First-principles data

- gaseous SiCl3(NEt2), name: trichloro(diethylamino)silane: ωB97M-V without VV10//ωB97X-D3(BJ) dipole moment 2.77 D
- In-doped wurtzite Al0.67Sc0.33N with In on 16.7% of cation sites, stress-free, one quasi-random Al24Sc16In8N48 cell, single domain: DFT (PBEsol) (remark: the same calculation in r2SCAN+rVV10 missed its lab check) piezoelectric constant d33 23.7 pm/V, piezoelectric constant d31 -8.9 pm/V, piezoelectric constant d15 -3.5 pm/V, piezoelectric constant d33,f of a clamped film (along c) 12.10 pm/V
- the gas-phase dissociative electron attachment e⁻ + CH2FCH2 → CH2F + CH2⁻, parent molecule: 2-fluoroethyl radical: CCSD(T)//ωB97X-D3(BJ) (remark: not checked against measurements) thermochemical threshold energy at 0 K 3.62 eV
- amorphous In-Ga-Zn-O (In:Ga:Zn = 2:1:1), O atom (bonded to 2 In and 1 Ga; 2.96 Å from the defect) at an O vacancy holding one H (charge +1; as H on metal; the missing O was bonded to 3 In and 1 Ga; nearest metals In at 2.0 Å, Ga at 2.0 Å, In at 2.7 Å, In at 3.3 Å and Ga at 3.6 Å): HSE06 on r2SCAN geometries (remark: such values missed their lab check; a learned potential made the glass) quadrupole coupling C_Q of ¹⁷O 4.69 MHz
- monoclinic ZrO2 (P21/c), Ce on Zr's site, with the pure elements as reservoirs: rev-vdW-DF2 with HSE06 band edges (remark: not checked against measurements) formation energy with Fermi level in mid gap 0.89 eV, most stable charge with Fermi level in mid gap 0.00 e
- Al- and Nb-codoped o-HfO2 (Pca2₁), Al at 12.5% and Nb at 12.5% of the cation sublattice, stress-free, one quasi-random Hf24Al4Nb4O64 cell, uniform polarization reversal with oxygen crossing the cation planes, through Pbcm: HSE06 on r2SCAN+rVV10 geometries calculated band gap (at the transition state) 4.36 eV
- Mo3Al as a non-crystalline solid, melt-quenched, atoms at rest: r2SCAN + Kubo-Greenwood on PBEsol geometries (remark: this method missed its lab check on glasses; a learned potential made the glass) residual resistivity 138 μΩ cm
- S substituting for Si at the (110) twin boundary in MnP-type NiSi, 2.94 solute atoms per nm²: PBEsol + Landauer transport (remark: the same calculation in r2SCAN missed its lab check on pure metals' clean boundaries; may not be converged) specific resistance added to the clean boundary's 0.4 fΩ m², specific resistance 1.55 fΩ m², mean electron reflection probability 48.9 %, Landauer conductance per area 0.3149 ×10¹⁵ S/m²
- glassy InGaZnO4, O atom (bonded to 1 In and 2 Ga; 2.81 Å from the defect) at an O vacancy holding one H (charge -1; as H on metal; the missing O was bonded to 2 In and 1 Ga; nearest metals In at 1.9 Å, In at 2.5 Å, Ga at 3.1 Å, Ga at 3.7 Å and Ga at 3.8 Å): HSE06 on r2SCAN geometries (remark: such values missed their lab check; a learned potential made the glass; it may ionize in a larger cell; metals trap two of the electrons, and in HSE06 such forms are almost never as stable as charge +1; the sign means little, as η is near 1) quadrupole coupling C_Q of ¹⁷O 3.66 MHz
- gallium phosphide, sodium interstitial defect, in the lowest form on its migration path: r2SCAN meta-GGA (remark: a rival form or path lies close; not checked against measurements) isotropic principal value of the elastic dipole (positive if it expands the crystal) (charge +1, Fermi level at the valence band top) 8.6 eV
- the aqueous conversion of [Cu(C3H3O4)(H2O)4]⁺ (square pyramidal, doublet, ligand bound by 1 carboxyl O, protonated at carboxyl O) to [Cu(C3H3O4)(H2O)3]⁺ (square pyramidal, doublet, ligand bound by 2 carboxyl O, protonated at carboxyl O), balanced by liquid water; ligand, in any protonation state: malonate: PBE0-D3(BJ)/SMD//B3LYP-D4 with no outer waters (remark: not checked against measurements) standard Gibbs energy change at 25 °C -1.8 kJ/mol
- gaseous Si(O)HMe, name: hydrido(methyl)oxosilicon: r2SCAN-D4//ωB97X-D3(BJ) (remark: not checked against measurements; the ion is at best metastable) adiabatic ionization energy 9.79 eV
- the reaction AlI4* → AlI3* + I* on Al-terminated γ-TiAl(110): RPBE//rev-vdW-DF2 (remark: a reactant or product has no intact minimum; the top lies below the separated reactants or products) activation barrier from the adsorbed reactant -0.01 eV
- elementary step CH2CH* + O* → CH2C* + OH* on Cu(111): rev-vdW-DF2 (remark: not checked against measurements) reaction energy (each species adsorbed separately) -0.24 eV
- amorphous In-Zn oxide (In:Zn = 1:5), Zn atom (bonded to 4 O at 1.94 to 2.06 Å) (the higher in coupling of 2 such), defect-free, quenched sample 2: HSE06 on r2SCAN geometries (remark: such values missed their lab check; a learned potential made the glass) quadrupole coupling C_Q of ⁶⁷Zn 19.8 MHz
- polar orthorhombic (Pca21) Hf0.5Zr0.5O2 with Sc on 6.25% of the cation sites and compensating vacancies on 1.56% of the O sites, (001) film at -2% biaxial strain, one quasi-random Hf15Zr15Sc2O63 cell, lowest unconstrained path found for polarization reversal in 32 formula units: DFT (PBEsol) (remark: not checked against measurements; the path passes a structure below both polar states) switching barrier 26.9 meV per formula unit
- Ge (Fd-3m), P on Ge's site at the 30° Shockley partial, Burgers vector 1/6⟨112⟩, line along ⟨110⟩, glide plane (111), core structure: glide set, with its core atoms paired along the line, one defect per 16.1 Å of line: HSE06 on r2SCAN geometries (remark: the same calculation in r2SCAN missed its lab check in Si; an electronic state is unsure) binding energy to the dislocation (positive if they attract, Fermi level 0.11 eV above the valence band) 0.30 eV, binding energy to the dislocation (positive if they attract, Fermi level 0.61 eV above the valence band) 0.30 eV
- β-ZrF4(-111) slab, reaction Zr* + 4 F* + 2 Si(CH3)3(OCH3)(g) → Zr vacancy + ZrF2(OCH3)2(g) + 2 SiF(CH3)3(g) at a top Zr atom (originally bonded to 6 F), 1.80 nm² cell: HSE06-D3(BJ)//r2SCAN+rVV10 (remark: r2SCAN+rVV10 missed its lab check on which materials etch) overall reaction energy per atom removed 2.13 eV
- gas-phase reaction Ru(tmm)(CO)2 + Si(OOH)(OSiH3)3 → RuH(OOSi(OSiH3)3)(tmm)(CO)2, second reactant: a molecular model of a hydroperoxide; surface modeled: silica; tmm: trimethylenemethane: ωB97X-D3(BJ) (remark: the pair has a much lower bound form, so the molecule may stay on the site instead; a species has a lower, rearranged form) reaction entropy at 298 K and 1 bar -221.1 J/(mol K), zero-point contribution to the reaction enthalpy -2.8 kJ/mol
- TaO(OH)2⁻ formation through loss of neutral OH in DEA to gaseous TaO(OH)3: CCSD(T)//ωB97X-D3(BJ) (remark: not checked against measurements) thermochemical threshold energy at 0 K 4.23 eV
- Si3N4 with an amorphous structure, one Ar atom: r2SCAN on r2SCAN+rVV10 geometries (remark: not checked against measurements; a learned potential made the glass; in some cells a lower path may be missing, or the gas only turns or shifts at the saddle, or counted from a lower form of the glass) barrier to permeation (highest point of the easiest path through the glass, relative to the free gas, median over 5 cells) 7.55 eV, barrier to diffusion (highest point of the easiest path through the glass, relative to the lowest site, median over 5 cells) 6.10 eV
- a-HfO2 (6.7 OH/nm²), HfCl4 adsorbed on a full inhibitor layer of iodoethane (bound by EtI → C2H5* + I*; 1.7 per nm²), less one molecule per cell,, 1.19 nm² cell: transition-state theory on ωB97M-V//r2SCAN+rVV10 (remark: not checked against measurements; one patch of a glass that a learned potential made; with estimated vibrations) Arrhenius activation energy of molecular desorption (250 °C) 2.66 eV, log10 of the rate constant of molecular desorption in s⁻¹ (150 °C) -13.6, log10 of the rate constant of molecular desorption in s⁻¹ (250 °C) -7.5, log10 of the rate constant of molecular desorption in s⁻¹ (350 °C) -3.4
- amorphous SiO2 with 4.1 OH per nm², C atom (in C4H12N2Zr; bonded to 3 H and N; one of 4 alike) of the adsorbed product of the step O-H* + O-Zr(NMe2)3* → (O)2Zr(NMe2)2* + HNMe2 (earlier: Zr(NMe2)4 binds at O-H and loses NMe2 as HNMe2), coverage 0.69 per nm²: r2SCAN on r2SCAN+rVV10 geometries (remark: one small patch, and a learned potential made the glass; the surface is metastable, as it has a lower form; the product may have lower forms) Bader charge of C (ground state) 0.42 e, Bader charge of C (with the core hole, counting its charge) -0.74 e, adsorbate's gain of Bader electrons with the core hole (which overstates the charge transfer) 0.11, range of the initial-state C 1s shifts over the like atoms (highest less lowest) 0.31 eV
- Si dangling bond back-bonded to three N atoms near the Si3N4/GaN(1-100) interface, 5.0 Å into the amorphous Si3N4 from interface 2, total charge 0, reaction: Si• + H2 → Si-H + H: HSE06 hybrid DFT (remark: one path at one site in one model; the bonds that change differ from those named; the released atom ends up bonded, not free; an end point may not be fully relaxed; not checked against measurements) forward barrier 0.43 eV